[r2SCAN] ordered Mg₀.₅Cd₀.₅Te(112̄0) surface in R3m, 9.2-Å-thick slab: average nearest-neighbor distance = 2.761 angstrom, vertical distance between the film's topmost and bottommost nuclei = 7.450 angstrom, min. internuclear distance = 2.736 angstrom
[PBEsol] B2 CdSc(110) surface in Pm3̄m, 14.8-Å-thick slab: average nearest-neighbor distance = 3.004 angstrom, vertical distance between the film's topmost and bottommost nuclei = 12.30 angstrom, min. internuclear distance = 2.987 angstrom
[PBE] Ba2CaOsO6 in Fm-3m, (110) surface, 11.9 Å film: average nearest-neighbor distance = 2.137 angstrom, vertical distance between the film's topmost and bottommost nuclei = 11.26 angstrom, min. internuclear distance = 1.806 angstrom
[PBE] SnPbSSe(112̄0) surface in R3m, 8.5-Å-thick slab: average nearest-neighbor distance = 2.717 angstrom, vertical distance between the film's topmost and bottommost nuclei = 6.649 angstrom, min. internuclear distance = 2.638 angstrom